First-principles data

compound & case & functional & remark & result \\
\hline
t-ZrO$_{2}$ (112) slab in vacuum (P42/nmc, 8 cation layers) & indexed on a 3.6 × 3.6 × 5.2 Å cell, with 1 HF taken up on each face per 37 Å² cell & r2SCAN+rVV10 & not checked against measurements; it may have no barrier to the lower form; only metastable & cation interlayer relaxation Δd_3,4 vs. bulk (counted from the surface inward, top and bottom averaged) 0.2 %; cation interlayer relaxation Δd_4,5 vs. bulk (counted from the surface inward, top and bottom averaged) -0.5 % \\
cubic CdTe & F atom occupying a Te lattice site (FTe), net spin 1 μB at charge 0 and 0 μB at charge -1 & HSE06 & one charge is never the lowest (negative U); it has rearranged away from the named sites; such values missed their lab check & E(q = 0, R$_{eq}$ of q = -1) − E(q = 0, R$_{eq}$ of q = 0) 0.54 eV; Huang–Rhys factor in charge state 0, starting from the geometry of charge state -1 85; effective phonon energy at charge 0, 0/-1 configuration coordinate 6 meV; E(q = -1, R$_{eq}$ of q = 0) − E(q = -1, R$_{eq}$ of q = -1) 0.76 eV; Huang–Rhys factor in charge state -1, starting from the geometry of charge state 0 51; effective phonon energy at charge -1, 0/-1 configuration coordinate 15 meV \\